DFT results

crystal & system & theory & remark & result \\
\hline
the gas-phase dissociative electron attachment e⁻ + InCl(NH2) → In(NH2) + Cl⁻ & - & CCSD(T)//ωB97X-D3(BJ) & not checked against measurements & reaction threshold energy from thermochemistry at 0 K -1.34 eV \\
the aqueous cleavage of the B-O bond of B(OH)2-OB(OH)2 (a cluster model of B2O3) by water (helped by H3PO4) & 3 further explicit waters, etchant at 1 mol/L, associative path & r²SCAN-D4/SMD//B3LYP-D4 & this method missed its lab check; the change with temperature is unreliable & decadic logarithm of the Eyring–Polanyi rate per bond in s⁻¹ at 80 °C with etchant at 1 mol dm⁻³ 5.6; decadic logarithm of the Eyring–Polanyi rate per bond in s⁻¹ at 160 °C with etchant at 1 mol dm⁻³ 5.1 \\
the gas-phase ion-pair formation e⁻ + Ru(allyl)Cl(CO)3 → Ru(allyl)Cl(CO)2⁻ + CO⁺ + e⁻ & - & ωB97M-V//ωB97X-D3(BJ) & not checked against measurements & reaction threshold energy from thermochemistry at 0 K 13.71 eV \\
NH$_{3}$* + O* → NH$_{2}$* + OH* on the Si-terminated PtSi(011) surface (b < a < c) & - & RPBE//rev-vdW-DF2 & not checked against measurements; the surface itself rearranges & reaction energy with each species adsorbed separately -1.12 eV \\
adsorbed CCCCC on Ru(0001) & - & RPBE//rev-vdW-DF2 & the same calculation in rev-vdW-DF2 missed its lab check & ΔE$_{f}$ [CH$_{4}$(g)/H$_{2}$(g) reference] 9.05 eV \\
baddeleyite-type HfO$_{2}$ & nitrogen-on-oxygen substitution neighboring a nitrogen-on-oxygen substitution, charge +2, spin 1, on the O site with 3 Hf at a mean 2.08 Å and the O site with 3 Hf at a mean 2.08 Å, about C1 symmetry, nucleus: Hf with 6 O at 2.03 to 2.27 Å and 1 N at 2.33 Å, 3.11 Å from the atom with the most spin, mean of 2 alike & r²SCAN on HSE06 geometries & the isotropic part lacks core polarization & Hf-177 isotropic HFCC 32.8 MHz; dipolar ¹⁷⁷Hf hyperfine coupling constant T (A∥ = a$_{iso}$ + 2T) 2.98 MHz \\
pair of neutral C and Ta atoms in vacuum & energetically lowest electronic state obtained & scalar-relativistic r²SCAN & - & HOMO level at 0.2 Å separation -4.67 eV; HOMO level at 0.25 Å separation -6.11 eV; HOMO level at 0.3 Å separation -5.63 eV; HOMO level at 0.35 Å separation -4.58 eV; HOMO level at 0.4 Å separation -3.62 eV; HOMO level at 0.45 Å separation -2.97 eV \\
bare Mo(110) & dicarbonyl(methylcyclopentadienyl)(nitrosyl)molybdenum adsorbed on a full inhibitor layer of acetylacetone (enol) (bound by Hacac → C5H7O2* + ½ H2; 3.3 per nm²), 1.54 nm² cell & rev-vdW-DF2//r²SCAN+rVV10 & not checked against measurements & molecular ΔE$_{ads}$ (negative for binding) -0.54 eV \\